Computed values

gaseous Si(CF3)Cl3, name: trichloro(trifluoromethyl)silane
functional: G0W0@ωB97X-D3(BJ)//ωB97X-D3(BJ)
remark: not checked against measurements
binding energy of occupied level 17, counted from the highest, with levels of like energy grouped: 40.9 eV

gaseous SiH3(NsBu2), name: (di-sec-butylamino)silane (DSBAS)
functional: G0W0@ωB97X-D3(BJ)//ωB97X-D3(BJ)
remark: not checked against measurements
binding energy of occupied level 17, counted from the highest, with levels of like energy grouped: 20.7 eV
binding energy of occupied level 18, counted from the highest, with levels of like energy grouped: 21.1 eV
binding energy of occupied level 19, counted from the highest, with levels of like energy grouped: 23.2 eV
binding energy of occupied level 20, counted from the highest, with levels of like energy grouped: 24.2 eV
binding energy of occupied level 21, counted from the highest, with levels of like energy grouped: 25.3 eV
binding energy of occupied level 22, counted from the highest, with levels of like energy grouped: 27.7 eV

gaseous GeCl2(py), name: dichloro(pyridine)germanium
functional: G0W0@ωB97X-D3(BJ)//ωB97X-D3(BJ)
remark: not checked against measurements
binding energy of occupied level 17, counted from the highest, with levels of like energy grouped: 21.7 eV
binding energy of occupied level 18, counted from the highest, with levels of like energy grouped: 23.3 eV
binding energy of occupied level 19, counted from the highest, with levels of like energy grouped: 24.0 eV
binding energy of occupied level 20, counted from the highest, with levels of like energy grouped: 25.4 eV
binding energy of occupied level 21, counted from the highest, with levels of like energy grouped: 26.4 eV
binding energy of occupied level 22, counted from the highest, with levels of like energy grouped: 30.5 eV